First-principles data

| crystal | space group | method | computed smallest direct gap [eV] |
|---|---|---|---|
| Sc3Ga2Al3P8 | Cmm2 | rSCAN | 1.164 |